First-principles data

[r2SCAN+rVV10] H-terminated Si(110) (apart from the reaction site), band of the umbrella of SiH3 bonded to Si (one mode per cell) at the reacting site after the step Si2H6(g) → Si2H5* + H* (at two bonded surface atoms (bare Si and bare Si)), cell covering 1.3 square nanometres (remark: not checked against measurements; this method's intensities are noisy on Si and Ge, and weak ones by twofold or more; the product may have lower forms): IR intensity per cell from the dynamic dipole normal to the surface = 27 km/mol
[r2SCAN+rVV10] α-cristobalite SiO2(101) with 4.9 single silanols per nm², band of the scissor of CH2 bonded to C and Si (one mode per cell) at the reacting site after the step O-H* + Si(nPr)Cl3 → O-Si(nPr)Cl2* + HCl, 1.6 nm² cell (remark: not checked against measurements; the product may have lower forms): IR intensity per cell from the dynamic dipole normal to the surface = 3.1 km/mol